DFT results

Task: estimate the RPBE//rev-vdW-DF2 result for the reaction Mo((CH3)3CN)2(N(CH3)2)2* → Mo(CH3C(CH2)(CH3)N)((CH3)3CN)(N(CH3)2)2* + H* on Mo(110) precovered with 3.4 N(CH3)2 per nm² (lateral cell area: 1.75 nm²) (remark: the layer rearranges into a higher form than its reference, and a lower one may exist; it binds differently on the clean surface).
Answer: energy of the transition state less that on the clean surface, both relative to the gas 6.16 eV

Task: estimate the RPBE//rev-vdW-DF2 result for the dissociation of adsorbed CH3CH2OH into adsorbed CH2CH2OH and H on Ru(0001) at an EtCp precoverage of 1.9 nm⁻² (lateral cell area: 1.59 nm²) (remark: it binds differently on the clean surface; the clean surface's cell may differ in width).
Answer: energy of the transition state less that on the clean surface, both relative to the gas 1.12 eV

Q: What does rev-vdW-DF2 give for H loss from adsorbed Si3H8 to give SiH3SiH2SiH2* and H* on the Ni/Si termination of NiSi(111) in the presence of preadsorbed Si (2.6 atoms nm⁻²) (lateral cell area: 1.16 nm²) (remark: this method missed its lab check on clean surfaces' barriers; it binds differently on the clean surface)?
A: The energy of the transition state less that on the clean surface, both relative to the gas is 0.53 eV.

Q: What does r2SCAN+rVV10//rev-vdW-DF2 give for BH3* decomposition to BH2* and H* on the (111) face of rhodium carrying 1.3 acetylacetonate groups per square nanometer (1.57 nm² cell, acac: acetylacetonate) (remark: the same calculation in rev-vdW-DF2 missed its lab check on clean surfaces' barriers; the slab's lower magnetic state isn't used; the clean surface's cell may differ in width)?
A: The energy of the transition state less that on the clean surface, both relative to the gas is 0.03 eV.

Q: What does r2SCAN+rVV10//rev-vdW-DF2 give for SiH3Br* → SiH3* + Br* on Si-terminated C54-TiSi2(111) (17.6 preadsorbed Si/nm²) (lateral cell area: 1.36 nm²) (remark: the same calculation in rev-vdW-DF2 missed its lab check on clean surfaces' barriers; the layer has a lower arrangement that the search missed; the surface itself rearranges; counts from the reactant's rearranged layer; the search may have missed a lower arrangement of the layer; the clean surface's value is doubtful; it binds differently on the clean surface)?
A: The energy of the transition state less that on the clean surface, both relative to the gas is 0.31 eV.

Task: estimate the r2SCAN+rVV10//rev-vdW-DF2 result for the reaction Al(CH3)2Cl* → Al(CH3)Cl* + CH3* on Al-terminated θ-CuAl2(001) precovered with 2.2 acac per nm² (1.83 nm² cell, acac: acetylacetonate) (remark: the same calculation in rev-vdW-DF2 missed its lab check on clean surfaces' barriers; the layer has a lower arrangement that the search missed; the surface itself rearranges; it binds differently on the clean surface; the clean surface's cell may differ in width).
Answer: energy of the transition state less that on the clean surface, both relative to the gas 0.34 eV

Task: estimate the r2SCAN+rVV10//rev-vdW-DF2 result for the reaction Ir(EtCp)(cod)* → Ir(cyclo[CCH2CH2CHCHCH2CH2CH])(EtCp)* + H* on Ir(111) precovered with 0.6 (EtCp) per nm² (1.61 nm² cell, cod: 1,5-cyclooctadiene) (remark: the same calculation in rev-vdW-DF2 missed its lab check on clean surfaces' barriers; it binds differently on the clean surface).
Answer: energy of the transition state less that on the clean surface, both relative to the gas 0.16 eV

Q: What does r2SCAN+rVV10//rev-vdW-DF2 give for SiHCl3(ads) → SiCl3(ads) + H(ads) on MoSi2(112) (tetragonal, Si termination, O precoverage 12.1 nm⁻²) (lateral cell area: 1.24 nm²) (remark: the same calculation in rev-vdW-DF2 missed its lab check on clean surfaces' barriers; the layer has a lower arrangement that the search missed; the surface itself rearranges; may include a further rebuilding of the surface; only an estimate, as no saddle converged; it binds differently on the clean surface)?
A: The energy of the transition state less that on the clean surface, both relative to the gas is 0.19 eV.

Q: What does r2SCAN+rVV10//rev-vdW-DF2 give for the CoSi2(111) surface reaction SiH4* → SiH3* + H* (Si-terminated slab, 16.1 at./nm² of preadsorbed Si) (lateral cell area: 1.12 nm²) (remark: the same calculation in rev-vdW-DF2 missed its lab check on clean surfaces' barriers; the clean surface's value is doubtful; it binds differently on the clean surface)?
A: The energy of the transition state less that on the clean surface, both relative to the gas is 0.90 eV.

Q: What does rev-vdW-DF2 give for the reaction Co(iPr-dad)2* → Co(CH3CH(CH3)NCHCNCH(CH3)CH3)(iPr-dad)* + H* on Co/Si-terminated CoSi(100) precovered with 20.5 Co per nm² (1.56 nm² cell, iPr-dad: 1,4-diisopropyl-1,4-diazabutadiene) (remark: this method missed its lab check on clean surfaces' barriers; a structure isn't fully relaxed; it binds differently on the clean surface)?
A: The energy of the transition state less that on the clean surface, both relative to the gas is -1.91 eV.

Q: What does RPBE//rev-vdW-DF2 give for the elementary step Ni(CH2CHCH2)* → Ni(CH2CHCH)* + H* over Al/Ni-terminated NiAl(110) with 12.8 Al adatoms per nm² (lateral cell area: 0.94 nm²) (remark: the barrier may be too high, as the path starts above the reactants' lowest state; the surface itself rearranges; the barrier may be too low, as DFT didn't follow the whole path; it binds differently on the clean surface)?
A: The energy of the transition state less that on the clean surface, both relative to the gas is -0.76 eV.